With r²SCAN, we obtain for vacancy-mediated migration of rhodium in cubic RuSi in #221 (occupying the Ru lattice site, associated with a missing Ru atom) a net Bader charge of the Rh atom in the transition state of -0.85 e, a magnetic moment of Rh at the transition state of 0 μB, a defect relaxation volume in the saddle-point configuration of 3.5 Å^3, a closest Rh-Si contact in the saddle-point configuration of 2.50 Å and a closest Rh-Ru contact in the saddle-point configuration of 2.86 Å. Calculations on vacancy-mediated migration of rhodium in cubic ZrN in #225 (occupying the N lattice site, associated with a missing N atom) with r²SCAN yield a net Bader charge of the Rh atom in the transition state of -1.51 e, a magnetic moment of Rh at the transition state of 0 μB, a defect relaxation volume in the saddle-point configuration of 21.6 Å^3, a closest Rh-N contact in the saddle-point configuration of 2.11 Å and a closest Rh-Zr contact in the saddle-point configuration of 2.44 Å. Calculations on the point defect Rh_Ru in cubic AlRu in #221 with r²SCAN yield a net Bader charge of rhodium of -2.02 e, a Rh magnetic moment of 0 μB, a closest Rh-Al contact of 2.59 Å and a closest Rh-Ru contact of 2.98 Å. Calculations on Rh on V's site in V2N in P-31m with r²SCAN yield a net Bader charge of rhodium of -0.39 e, a Rh magnetic moment of 0 μB, a relaxation volume ΔV_rel of 2.4 Å^3 and a closest Rh-N contact of 2.01 Å.